Relaxed structures from a DFT study of a Ga vacancy near the interface of Al2SiO5 on GaN(0001)

They can include metastable forms and reference structures, such as a clean host or a free molecule. Learned potentials proposed many of the starting structures, and made any amorphous part.

A periodic cell (Al60Ga149H8N150O152Si30, net moment 3 μB), relaxed in HSE06:
549
Lattice="11.037 11.47 0 -11.92 11.47 0 0.5053 -0.5656 23.5528" pbc="T T T"
N 7.231 8.606 0.042
N 0.996 10.134 0.05
N -8.335 12.398 0.041
N 3.143 12.399 0.038
N 0.464 1.665 0.066
N 2.686 3.965 0.08
N -3.409 5.552 0.085
N -1.199 7.844 0.072
N -4.244 8.602 0.055
N -10.487 10.137 0.052
N -2.098 10.87 0.084
N 9.376 10.871 0.083
N 0.026 13.133 0.068
N 2.252 15.435 0.098
N -3.848 17.017 0.07
N -1.643 19.316 0.076
Ga 3.624 7.542 0.484
Ga -3.461 12.194 0.497
Ga 8.015 12.197 0.497
Ga -6.536 12.964 0.499
Ga 4.941 12.967 0.498
Ga -4.349 15.199 0.544
Ga -7.416 15.987 0.545
Ga 3.192 19.007 0.542
Ga -0.797 3.004 0.649
Ga 1.414 5.298 0.63
Ga -1.61 6.006 0.62
Ga -4.789 6.823 0.632
Ga -5.632 9.832 0.566
Ga 5.845 9.834 0.557
Ga -8.663 10.558 0.601
Ga 2.819 10.559 0.596
Ga 7.128 15.202 0.55
Ga 4.065 15.987 0.587
Ga 0.976 16.77 0.638
Ga -2.051 17.475 0.623
Ga -5.237 18.29 0.596
Ga 0.583 8.331 0.664
Ga -2.546 9.081 0.728
Ga -11.815 11.381 0.723
Ga -0.332 11.379 0.723
Ga -9.681 13.666 0.696
Ga 1.799 13.665 0.697
Ga -1.235 14.472 0.651
Ga 0.14 19.803 0.665
Ga -2.992 20.552 0.729
N 3.428 7.738 2.434
N -3.882 3.74 2.518
N -7.865 7.563 2.538
N -5.633 9.875 2.531
N 5.848 9.891 2.526
N -3.447 12.154 2.481
N 8.029 12.162 2.481
N -6.517 12.901 2.481
N 4.954 12.92 2.48
N -4.313 15.2 2.515
N -7.467 15.729 2.473
N -4.968 18.345 2.514
N -0.793 2.979 2.595
N 1.417 5.292 2.582
N -1.659 6.039 2.576
N -4.759 6.808 2.588
N 0.547 8.334 2.595
N -2.538 9.1 2.643
N -8.722 10.618 2.561
N 2.757 10.629 2.558
N -11.825 11.378 2.638
N -0.345 11.377 2.639
N -9.638 13.656 2.619
N 1.849 13.666 2.62
N -1.227 14.447 2.596
N 4.069 15.97 2.557
N 0.99 16.767 2.587
N -2.083 17.504 2.578
N 0.118 19.803 2.596
N -2.968 20.58 2.644
Ga -2.571 2.469 3.178
Ga 2.707 3.995 3.229
Ga -0.348 4.764 3.22
Ga -3.438 5.524 3.186
Ga -6.536 6.29 3.176
Ga -1.216 7.816 3.239
Ga -4.326 8.59 3.21
Ga 7.156 8.639 3.239
Ga -7.4 9.34 3.181
Ga 4.1 9.376 3.206
Ga -10.475 10.116 3.241
Ga 1.005 10.114 3.241
Ga -2.127 10.895 3.229
Ga 9.353 10.905 3.231
Ga -5.2 11.645 3.174
Ga 6.275 11.669 3.173
Ga -8.275 12.396 3.2
Ga 3.202 12.404 3.202
Ga -3 13.926 3.179
Ga -6.046 14.67 3.195
Ga 5.391 14.701 3.166
Ga 2.311 15.47 3.2
Ga -0.767 16.232 3.221
Ga -3.848 16.954 3.216
Ga 1.442 18.534 3.238
Ga -1.648 19.287 3.237
Ga 0.521 1.697 3.256
Ga 1.847 7.041 3.264
Ga 0.089 13.168 3.255
N -2.555 2.464 5.133
N -3.431 5.524 5.143
N -6.532 6.29 5.135
N -7.406 9.351 5.145
N 4.074 9.357 5.147
N -5.198 11.649 5.134
N 6.279 11.654 5.133
N -2.993 13.93 5.134
N -6.078 14.692 5.131
N 5.393 14.701 5.124
N 0.538 1.695 5.199
N 2.738 3.986 5.164
N -0.335 4.759 5.163
N 4.952 6.289 5.179
N 1.863 7.061 5.187
N -1.212 7.829 5.183
N -4.322 8.592 5.161
N 7.16 8.602 5.169
N -10.49 10.122 5.187
N 0.99 10.121 5.186
N -2.113 10.889 5.173
N 9.366 10.893 5.174
N -8.287 12.401 5.157
N 3.191 12.402 5.159
N 0.098 13.164 5.199
N 2.304 15.459 5.157
N -0.772 16.228 5.164
N -3.863 16.986 5.152
N 1.429 18.533 5.182
N -1.651 19.299 5.182
Ga 4.522 4.542 5.739
Ga 6.679 6.79 5.737
Ga 0.096 -0.089 5.833
Ga 2.314 2.208 5.816
Ga -0.791 2.977 5.79
Ga -3.881 3.736 5.768
Ga 1.433 5.271 5.806
Ga -1.661 6.036 5.78
Ga -4.771 6.799 5.769
Ga 3.671 7.543 5.765
Ga -7.835 7.568 5.798
Ga 0.557 8.342 5.832
Ga -2.555 9.099 5.798
Ga 8.926 9.099 5.801
Ga -5.649 9.865 5.791
Ga 5.829 9.867 5.8
Ga -8.722 10.619 5.821
Ga 2.756 10.617 5.824
Ga -0.345 11.379 5.831
Ga -3.437 12.158 5.797
Ga 8.041 12.16 5.796
Ga -6.528 12.923 5.784
Ga 4.951 12.926 5.78
Ga 1.871 13.679 5.813
Ga -1.231 14.446 5.79
Ga -4.32 15.204 5.778
Ga 4.07 15.98 5.773
Ga 0.993 16.742 5.797
Ga -2.1 17.507 5.783
Ga 0.115 19.812 5.829
N -0.784 2.977 7.739
N -3.879 3.733 7.721
N 4.501 4.501 7.72
N 1.433 5.274 7.747
N -1.649 6.038 7.721
N -4.775 6.797 7.72
N 6.715 6.801 7.715
N -7.834 7.564 7.743
N 3.638 7.571 7.736
N -5.654 9.868 7.744
N 5.825 9.872 7.748
N -3.424 12.157 7.745
N 8.054 12.159 7.745
N -6.538 12.928 7.729
N 4.94 12.933 7.727
N -1.224 14.447 7.739
N -4.318 15.201 7.726
N 4.062 15.982 7.725
N 0.995 16.745 7.744
N -2.085 17.509 7.722
N 0.088 -0.095 7.796
N 2.303 2.201 7.782
N 0.564 8.359 7.781
N -2.55 9.094 7.75
N 8.932 9.097 7.752
N -8.731 10.615 7.785
N 2.746 10.618 7.786
N -0.354 11.375 7.795
N 1.864 13.675 7.781
N 0.127 19.829 7.781
Ga -3.428 5.533 8.307
Ga -5.204 11.666 8.346
Ga 6.273 11.667 8.347
Ga -3.871 17.008 8.303
Ga 0.523 1.698 8.393
Ga -2.544 2.475 8.374
Ga 2.758 4.005 8.386
Ga -0.327 4.76 8.357
Ga -6.535 6.281 8.399
Ga 4.945 6.281 8.368
Ga 1.893 7.061 8.383
Ga -1.206 7.824 8.362
Ga -4.326 8.58 8.361
Ga 7.154 8.576 8.357
Ga -7.41 9.328 8.427
Ga 4.067 9.323 8.423
Ga -2.13 10.868 8.424
Ga 9.348 10.869 8.424
Ga -8.279 12.393 8.409
Ga 3.199 12.393 8.409
Ga 0.082 13.167 8.392
Ga -2.984 13.944 8.375
Ga -6.103 14.72 8.358
Ga 5.38 14.718 8.362
Ga 2.311 15.475 8.391
Ga -0.767 16.23 8.357
Ga 1.447 18.529 8.388
Ga -1.646 19.295 8.363
Ga -10.489 10.138 8.471
Ga 0.99 10.138 8.47
N -3.406 5.546 10.232
N -3.845 17.015 10.23
N -2.53 2.492 10.334
N -0.313 4.754 10.307
N 4.938 6.257 10.343
N 1.893 7.054 10.317
N -1.172 7.811 10.299
N -4.338 8.568 10.3
N 7.142 8.569 10.299
N -5.209 11.696 10.27
N 6.268 11.698 10.27
N -2.97 13.961 10.335
N -6.105 14.734 10.307
N 5.372 14.736 10.309
N -0.752 16.224 10.306
N 1.453 18.524 10.32
N -1.612 19.282 10.299
N 0.503 1.693 10.357
N 2.738 4.004 10.358
N -6.54 6.258 10.358
N -7.41 9.299 10.38
N 4.069 9.299 10.378
N -2.17 10.859 10.402
N 9.308 10.861 10.402
N -8.281 12.386 10.379
N 3.197 12.387 10.379
N 0.063 13.163 10.356
N 2.298 15.475 10.36
N -10.502 10.172 10.485
N 0.977 10.171 10.485
Ga -1.649 6.039 10.848
Ga -4.323 15.264 10.849
Ga -2.091 17.509 10.846
Ga 2.287 2.205 10.883
Ga -3.881 3.793 10.852
Ga -4.761 6.777 10.885
Ga 6.715 6.775 10.875
Ga 0.582 8.322 10.939
Ga -5.635 9.884 10.897
Ga 5.843 9.883 10.894
Ga -6.516 12.939 10.935
Ga 4.961 12.938 10.937
Ga 1.846 13.675 10.884
Ga 0.139 19.793 10.942
Ga -0.778 3.006 10.975
Ga 4.498 4.508 11.031
Ga 1.431 5.301 10.952
Ga -2.57 9.018 10.996
Ga 8.908 9.018 10.996
Ga -0.435 11.408 11.044
Ga 11.043 11.409 11.043
Ga -3.481 12.186 10.959
Ga 7.996 12.187 10.959
Ga -1.219 14.477 10.974
Ga 4.056 15.976 11.04
Ga 0.989 16.771 10.956
Ga -7.843 7.521 11.107
Ga 3.639 7.517 11.097
Ga -8.665 10.594 11.11
Ga 2.815 10.592 11.107
H -2.456 8.658 12.483
H -2.892 20.133 12.482
O -5.475 10.337 12.61
O 6.005 10.342 12.607
O 2.233 2.088 12.746
O -3.907 3.83 12.7
O -1.687 5.67 12.693
O -4.63 6.408 12.672
O 1.791 13.563 12.746
O -4.347 15.301 12.698
O -2.127 17.143 12.691
O -5.072 17.878 12.664
O 0.957 8.186 12.75
O -3.578 12.558 12.828
O 7.9 12.56 12.829
O -6.465 13.293 12.797
O 5.011 13.295 12.798
O 0.517 19.659 12.753
O -0.396 0.382 12.897
O -0.371 3.161 12.881
O 4.157 4.161 12.908
O 1.179 5.457 12.854
O 3.56 7.072 12.877
O -8.189 10.465 12.882
O 3.291 10.462 12.879
O -0.837 11.853 12.897
O -0.814 14.633 12.88
O 3.715 15.634 12.913
O 0.738 16.929 12.857
O 3.118 18.544 12.884
Al -4.81 13.737 13.412
Al 6.667 13.736 13.415
Al 0.615 1.779 13.512
Al -0.341 4.835 13.482
Al -3.284 5.431 13.499
Al 0.173 13.253 13.511
Al -0.784 16.307 13.484
Al -3.726 16.902 13.494
Al -8.055 13.714 13.598
Al 3.421 13.715 13.601
Al 2.151 6.655 13.778
Al 1.709 18.125 13.785
Al -2.418 11.662 13.879
Al 9.06 11.662 13.878
O -3.335 10.098 14.002
O 8.142 10.098 14.003
Si -5.02 10.077 14.093
Si 6.457 10.078 14.09
Si 0.553 8.818 14.18
Si 0.112 20.29 14.183
Al -5.117 7.044 14.274
Al 6.359 7.045 14.264
Si 4.278 4.769 14.435
O 1.337 10.199 14.446
Si -8.611 10.808 14.379
Si 2.866 10.806 14.375
Si 3.837 16.238 14.441
O -0.981 8.88 14.475
O -10.14 10.2 14.451
O -1.423 20.355 14.474
O -3.345 7.038 14.608
O -5.522 8.648 14.621
O 5.953 8.649 14.616
O 3.009 12.374 14.649
O -3.789 18.509 14.603
O -8.465 12.377 14.653
O 5.558 5.607 14.826
Al -2.642 8.638 14.84
Al 8.836 8.636 14.837
O 5.118 17.075 14.832
O -2.719 4.487 14.874
O -3.156 15.959 14.87
O 2.951 5.511 15.091
O 1.158 7.536 15.07
O -4.8 13.873 15.084
O 6.673 13.875 15.087
O -7.823 14.727 15.128
O 3.653 14.726 15.132
O 2.512 16.984 15.097
O 0.715 19.008 15.073
O 0.781 1.715 15.184
O -5.434 11.181 15.163
O 6.043 11.183 15.159
O 0.339 13.192 15.184
O -0.285 5.253 15.259
O -0.724 16.724 15.261
O -2.2 12.229 15.458
O 9.276 12.231 15.456
O -7.92 10.291 15.836
O 3.557 10.29 15.832
Si -1.711 4.764 16.025
Si -2.151 16.234 16.023
Al 0.105 6.761 16.425
O -2.861 9.24 16.409
O 8.617 9.231 16.409
Al -0.335 18.231 16.43
Al 1.082 0.842 16.577
Al -6.301 11.094 16.645
Al 5.174 11.098 16.64
Al 0.64 12.31 16.572
Si -5.236 13.908 16.578
Si 6.239 13.91 16.581
Al -8.269 13.865 16.73
Al 3.201 13.873 16.739
O -6.599 12.987 16.837
O 4.875 12.99 16.838
O -1.813 14.846 16.845
O -1.374 3.379 16.852
O -10.696 10.596 16.887
O 0.782 10.594 16.88
O 1.76 3.515 16.958
Al 2.773 5.036 16.951
O -1.776 6.118 16.954
Al -2.423 12.829 17.005
Al 9.052 12.826 17.006
O 1.329 14.986 16.959
Al 2.338 16.514 16.961
O -2.218 17.586 16.954
O -5.32 15.356 17.227
O 6.16 15.357 17.232
O -9.214 12.461 17.304
O 2.262 12.46 17.302
O 1.47 6.185 17.408
O -0.303 8.161 17.387
Al -8.813 10.644 17.386
Al 2.665 10.645 17.381
O 1.028 17.657 17.417
O -0.746 19.633 17.389
O -4.133 13.086 17.535
O 7.343 13.086 17.536
Al 0.228 3.249 17.693
O 4.002 3.881 17.737
O 3.897 6.612 17.69
Al -0.208 14.718 17.685
O 3.564 15.355 17.745
O 3.453 18.079 17.701
O -4.766 6.774 17.754
O 6.714 6.774 17.753
Si -3.326 9.701 17.826
Si 8.153 9.698 17.824
O -4.936 10.135 17.77
O 6.542 10.132 17.765
O -0.172 1.395 17.875
O -0.61 12.865 17.871
Si 0.406 9.432 17.964
Si -0.036 20.902 17.969
Al -3.041 6.734 18.226
O -9.444 9.058 18.19
O 2.036 9.059 18.182
O -7.257 10.802 18.206
O 4.221 10.802 18.201
O -2.543 11.189 18.226
O 8.935 11.186 18.222
Al -3.48 18.202 18.227
Al 2.417 7.325 18.438
Si -6.159 6.893 18.534
Si 5.318 6.896 18.524
Al 1.975 18.795 18.452
Al -6.371 15.545 18.593
Al 5.111 15.55 18.601
O -3.022 8.444 18.809
O 8.455 8.442 18.812
O -0.6 15.573 19.142
O -0.16 4.098 19.155
Al -6.033 10.055 19.215
Al 5.448 10.059 19.209
O -0.221 10.203 19.2
Al -1.161 11.624 19.245
Al 10.313 11.622 19.246
O -0.667 21.671 19.204
O -2.638 5.313 19.27
O -6.51 8.301 19.279
O 4.967 8.301 19.279
O -3.079 16.781 19.273
Al -4.376 13.201 19.394
Al 7.096 13.205 19.396
O -2.316 2.547 19.463
O -2.75 14.015 19.456
O 5.365 5.58 19.55
O -5.723 14.287 19.644
O 5.752 14.288 19.649
O 4.929 17.051 19.559
Si -1.71 4.09 19.659
Si -2.145 15.559 19.655
O 2.071 6.96 20.041
O -4.818 11.553 19.982
O 6.659 11.554 19.974
O 1.627 18.43 20.056
O -0.795 0.902 20.899
O -1.229 12.373 20.898
O -6.129 10.019 21.077
O 5.35 10.023 21.068
O 1.411 2.566 21.317
O -1.348 3.82 21.288
O 2.319 4.723 21.306
O -2.087 7.298 21.315
O 6.348 7.488 21.349
O 8.031 9.845 21.346
O -10.181 11.095 21.317
O 1.299 11.096 21.317
O -4.251 13.461 21.341
O 7.22 13.454 21.349
O 0.978 14.04 21.326
O -1.78 15.285 21.284
O 1.881 16.198 21.326
O -2.529 18.773 21.313
O -5.131 7.491 21.359
O -8.556 9.041 21.378
O 2.919 9.039 21.365
O -3.445 9.838 21.352
O -7.315 14.092 21.415
O 4.166 14.093 21.425
Al -2.043 2.148 21.53
Al -5.821 5.873 21.518
Al 5.651 5.874 21.482
O 0.304 6.035 21.481
Si 2.392 6.353 21.49
O 4.037 6.678 21.514
Al -6.875 8.436 21.54
Al 4.601 8.439 21.517
O 0.23 8.649 21.467
Si -4.724 10.79 21.481
Si 6.752 10.797 21.477
Al -2.477 13.616 21.529
Si -5.682 14.404 21.509
Si 5.796 14.409 21.519
O -5.245 15.952 21.509
O 6.247 15.951 21.51
O -0.146 17.502 21.49
Si 1.966 17.828 21.505
O 3.602 18.151 21.515
O -0.211 20.118 21.47
Al 0.461 4.231 21.586
Al 0.026 15.705 21.598
Al -3.552 8.125 21.71
Al 7.926 8.131 21.698
Al 0.825 0.989 21.764
Al 3.042 3.204 21.79
Si -9.962 9.591 21.832
Si 1.517 9.591 21.828
Al 0.39 12.462 21.765
Al 2.608 14.68 21.807
Si -0.603 7.317 21.872
Si -1.046 18.787 21.874
H -2.943 5 22.62
H -1.586 10.225 22.62
H 9.887 10.226 22.619
H -7.882 11.833 22.576
H 3.595 11.838 22.573
H -3.367 16.456 22.604
N -4.742 11.126 23.253
N 6.734 11.128 23.251
N -2.014 1.934 23.429
N 2.301 6.521 23.362
N -2.452 13.401 23.428
N -5.604 14.157 23.41
N 5.871 14.162 23.423
N 1.869 17.996 23.38
N 0.208 4.172 23.523
N -6.009 5.717 23.54
N 5.464 5.718 23.544
N -6.852 8.742 23.503
N 4.63 8.75 23.48
N -0.231 15.642 23.529
